{"compound": "Eu2Y2ON3", "space_group": "P4/mmm", "method": "r2SCAN", "atomic volume [A^3/atom]": 15.3}
{"compound": "LuF3", "space_group": "Pnma", "method": "r2SCAN", "atomic volume [A^3/atom]": 11.6}
{"compound": "rhombohedral Ac3SbTe3", "space_group": "R3c", "method": "r2SCAN+rVV10", "atomic volume [A^3/atom]": 35.4}
{"compound": "L10 MnPt", "method": "PBE with spin-orbit coupling in second variation", "PBE orbital magnetic moment of the most magnetic atom [Bohr magnetons]": 0.035}
{"compound": "tetragonal Gd2GaGe2", "space_group": "P4/mbm", "method": "r2SCAN", "incompressibility [GPa]": 72}
{"compound": "SrRu2Si2", "space_group": "Fddd", "method": "r2SCAN", "net spin moment [μB/atom]": 0.00}
{"compound": "Mg2Zr6Pt", "space_group": "I4/mmm", "method": "r2SCAN", "net spin moment [μB/atom]": 0.00}
{"compound": "monoclinic CNSeI", "space_group": "P21", "method": "r2SCAN+D4", "computed smallest valence-to-conduction band separation at the same k-point [eV]": 1.64}
{"compound": "hexagonal Ta5B3C", "space_group": "P63/mcm", "method": "r2SCAN", "atomic volume [A^3/atom]": 12.2}
{"compound": "Na4Pt4CdSn", "space_group": "C2", "method": "r2SCAN", "net spin moment [μB/atom]": 0.00}
{"compound": "monoclinic Sc2SbS3I3", "space_group": "P21/m", "method": "r2SCAN+D4", "formation energy per atom [eV per atom]": -1.35}
{"compound": "AsSeI", "space_group": "P3m1", "method": "r2SCAN+rVV10", "static k value": 65.5}
{"compound": "trigonal KScW2O8", "space_group": "P-3m1", "method": "HSE06", "formation energy per atom [eV per atom]": -2.54}
{"compound": "orthorhombic B3O4F", "space_group": "Cmc21", "system": "scheme: MBD, parts: chains", "method": "PBE+MBD", "atomic volume (PBE+MBD) [A^3/atom]": 12.59, "binding energy of chains in PBE+MBD [meV/Å]": 105}
{"compound": "orthorhombic MgMn2O4", "space_group": "Imma", "method": "r2SCAN+U", "density ρ [g/cm3]": 4.42, "decomposition energy (negative if stable) [meV per atom]": 28}
{"compound": "KBiO2", "space_group": "C2/c", "method": "r2SCAN+rVV10", "net spin moment [μB/atom]": 0.00}